Computed values

DFT-r2SCAN run on TiN (Fm-3m), cleavage through a sheet of Cl on N sites in the (100) plane, 2.79 Cl per nm² or 1 per 4 primitive cells of the plane, neutral cell, cut between atomic planes 2.12 Å apart, with Ti and N outermost on both sides (remark: not checked against measurements) finished: rigid ΔW_sep per Cl atom (doped minus pure crystal) = -1.47 eV, critical cleavage stress σ_c for rigid separation = 26.1 GPa, relative change in peak traction with respect to the pure crystal = -18.4 %